{"formula": "tetragonal SrTiO3", "sg": "I4/mcm", "case": "Ir_{Ti} defect, charge +1, spin 1, about C1 symmetry, nucleus: Sr with 12 O at 2.64 to 2.87 Å, 3.4 Å from the atom with the most spin", "xc": "HSE06", "remark": "some of the distortion may be the host's own; the isotropic part lacks core polarization", "⁸⁷Sr principal hyperfine coupling constant of smallest magnitude [MHz]": -0.45, "⁸⁷Sr A-tensor principal component (second largest in magnitude) [MHz]": -0.53, "⁸⁷Sr hyperfine principal component Azz (largest in magnitude) [MHz]": -1.01}
{"formula": "hydroxylated rutile SnO2(110) with terminal OH groups at 4.7 per nm² and bridging OH groups at 4.7 per nm²", "case": "Sn atom (in C4H12N2Sn; bonded to 2 N, and to 2 O of the surface) of the adsorbed product of the step O-H* + O-Sn(NMe2)3* → (O)2Sn(NMe2)2* + HNMe2 (earlier: Sn(NMe2)4 binds at O-H and loses NMe2 as HNMe2), coverage 0.78 per nm²", "xc": "r²SCAN+rVV10", "remark": "the product may have lower forms", "smallest bond length d(Sn–N) [angstrom]": 2.01, "Sn-N bond length (max) [angstrom]": 2.09, "shortest adsorbate–surface Sn–O distance [angstrom]": 1.93, "longest adsorbate–surface Sn–O bond [angstrom]": 2.02, "Δz above the uppermost heavy atom of the adsorbate-free surface [angstrom]": 0.8}
{"formula": "reaction IrF* → Ir* + F* on Si-terminated IrSi(011) (axes b < a < c) precovered with 5.1 F per nm²", "case": "1.57 nm² cell", "xc": "harmonic transition-state theory on rev-vdW-DF2", "remark": "this method missed its lab check on clean surfaces' barriers; the surface itself rearranges", "log10 of the rate constant of the forward reaction in s⁻¹ at 200 °C": 6.8, "log10 of the rate constant of the forward reaction in s⁻¹ at 300 °C": 7.7, "log10 of the rate constant of the forward reaction in s⁻¹ at 400 °C": 8.4}
{"formula": "interstitial O near the interface of amorphous Al2O3 on amorphous SiO2", "case": "0.9 Å into the amorphous Al2O3 from interface 2, bonded to 4 Al at charge +2, bonded to 4 Al at charge -2, Fermi level at the VBM of amorphous Al2O3, against O2 molecules", "xc": "HSE06", "remark": "one site in one model; the defect moves or rebonds away from this site; not checked against measurements", "E_form(q = 0) [eV]": 1.02, "E_form(q = -2) [eV]": 3.87}
{"formula": "the reaction HCHO* → CH2* + O* on Ru(0001) precovered with 5.9 Cl per nm²", "case": "1.02 nm² cell", "xc": "r²SCAN+rVV10//rev-vdW-DF2", "remark": "not checked against measurements", "ΔEr (each adsorbed species calculated separately) [eV]": -1.04}
{"formula": "a-Ga-Zn-O (cation ratio Ga:Zn = 5:1)", "case": "defect-free", "xc": "HSE06 on r²SCAN geometries", "remark": "such values missed their lab check; a learned potential made the glass", "mean ¹⁷O QCC magnitude (C_Q, average of 8 quenched configurations) [MHz]": 5.11, "¹⁷O NMR quadrupolar coupling C_Q (mean absolute value, minimum over 8 melt-quench models) [MHz]": 4.93, "¹⁷O ⟨abs(C_Q)⟩ (max over 8 quenched cells) [MHz]": 5.39, "1σ of the mean absolute ¹⁷O C_Q over 8 quenched samples [MHz]": 0.17, "mean size of the quadrupole coupling C_Q of ⁶⁷Zn, mean over 8 quenched samples [MHz]": 21.2, "mean size of the quadrupole coupling C_Q of ⁶⁷Zn, lowest of 8 quenched samples [MHz]": 18.3}
{"formula": "substitutional Ni on Si sites at the (113) twin boundary of C54-TiSi2", "case": "substituting on the most open Si site, one solute atom per 0.72 nm², with a the shortest axis and c the longest", "xc": "r²SCAN", "remark": "not checked against measurements; the solute relaxes over 1 Å off that site", "solute binding energy relative to a substitutional site in bulk TiSi2, negative if bound [eV]": -1.44}
{"formula": "hafnon (HfSiO4)", "case": "N_{O}–N_{O} complex, charge +1, spin 1/2, about C1 symmetry, nucleus: Si with 3 O at 1.60 to 1.61 Å and 1 N at 1.78 Å, 1.78 Å from the atom with the most spin", "xc": "PBEsol on HSE06 geometries", "remark": "a lower, rearranged state exists; the isotropic part lacks core polarization", "isotropic ²⁹Si hyperfine parameter A_iso [MHz]": 17.3, "anisotropic HF interaction constant b for ²⁹Si (defined by A∥ = a + 2b) [MHz]": -0.82}